At the DFT-PBEsol level, tetragonal NiZr2 (space group I4/mcm) (+2.4% strain applied along the [100] axis) shows an electron-phonon mass enhancement parameter λ of 0.739 and an electron MFP at 300 K of 2.106 nm.